Calculated properties

Task: estimate the r2SCAN+rVV10 result for the band of the antisymmetric N-C stretch of CH3 bonded to N (mixed with the rock of CH3 bonded to N; one mode per cell) at the reacting site after the step SiMe3(NMe2) → SiMe3* + NMe2* on bare monoclinic HfO2(-111) (1.3 nm² cell) (remark: such values missed their lab check in r2SCAN+rVV10; the product may have lower forms).
Answer: ν̃_harm 1041 cm⁻¹ and harmonic band position after H → D exchange 819 cm⁻¹

Task: estimate the DFT (PBEsol) result for the band of the antisymmetric C-H stretch of CH3 bonded to Al (2 modes per cell) at the reacting site after the step O-SiMe3* + AlMe2(OiPr) → O-AlMe(OiPr)* + SiMe4 (earlier: SiMe3(NMe2) binds at O-H and loses NMe2 as HNMe2) on SiO<sub>2</sub>(101) (α-cristobalite, 4.9 single silanols/nm²) (A<sub>cell</sub> = 1.6 nm²) (remark: such values missed their lab check in r2SCAN+rVV10; the product may have lower forms).
Answer: intensity-weighted band centre (harmonic) 3026 cm⁻¹

Q: What does PBEsol at r2SCAN's lattice give for the Ga vacancy adjacent to a Be-on-Ga substitution in zinc-blende GaAs (charge -1, Cs symmetry, local vibrational mode: the 2nd highest of 3) (remark: the ground state's spin is unsure)?
A: The harmonic frequency calculated in the 64-atom host supercell with one k-point is 387 cm⁻¹.

Task: estimate the r2SCAN+rVV10 result for a gain peak (mostly the C-H stretch of CH3 bonded to N) in the infrared difference spectrum (after less before, reacting groups only, field normal to the surface, 20 cm-1 line width) of the step N-Hf(NH2)(NEtMe)2* + NH3 → N-Hf(NH2)2(NEtMe)* + HNEtMe (earlier: Hf(NEtMe)4 binds at N-H and loses NEtMe as HNEtMe, then NH3 replaces the grafted group's NEtMe with NH2, releasing HNEtMe) on β-phase Si<sub>3</sub>N<sub>4</sub> (0001) surface with areal densities of 6.0 NH<sub>2</sub>/nm² and 6.0 NH/nm² (A<sub>cell</sub> = 1.5 nm²) (remark: such values missed their lab check in r2SCAN+rVV10; the product may have lower forms).
Answer: ν̃_harm 2960 cm⁻¹

Task: estimate the r2SCAN+rVV10 result for the band of the Ti-Cl stretch of Cl bonded to Ti (mixed with the Ti-O stretch of OH bonded to Ga and Ti; the higher in wavenumber of 2 such; one mode per cell) at the reacting site after the step O-H* + TiCl4 → O-TiCl3* + HCl on amorphous InGaZnO<sub>4</sub> slab bearing 6.9 OH per square nanometer of surface (A<sub>cell</sub> = 1.2 nm²) (remark: such values missed their lab check in r2SCAN+rVV10; one small patch, and a learned potential made the glass; the product may have lower forms).
Answer: ν̃_harm 419 cm⁻¹ and harmonic band position after H → D exchange 410 cm⁻¹

Q: What does r2SCAN+rVV10 give for the band of the umbrella of GeH3 bonded to Ge (mixed with the umbrella of GeH3 bonded to Si; one mode per cell) at the reacting site after the step Ge2H6(g) → GeH3* + GeH3* (at the two atoms of one dimer (bare Si and bare Ge)) on Si(001)-2×1 with adsorbed H on all spectator sites (A<sub>cell</sub> = 2.4 nm²) (remark: the product may have lower forms)?
A: The ν̃_harm is 763 cm⁻¹ and the harmonic band position after H → D exchange is 548 cm⁻¹.

Task: estimate the HSE06 at r2SCAN's lattice result for a Ca-on-Ga substitution adjacent to a B-on-Ga substitution in wurtzite GaN (charge 0, Cs symmetry, local vibrational mode: the 2nd highest of 9).
Answer: ν<sub>harm</sub> 946 cm⁻¹

Task: estimate the RPBE at r2SCAN's lattice result for the O self-interstitial adjacent to interstitial H in cubic Y<sub>2</sub>O<sub>3</sub> (charge +1, C1 symmetry, local vibrational mode: the highest of 4, mainly a stretch of O-H) (remark: the structure may be metastable in r2SCAN; rough, as the stretch pulls hard on its neighbours).
Answer: ν<sub>harm</sub> 3211 cm⁻¹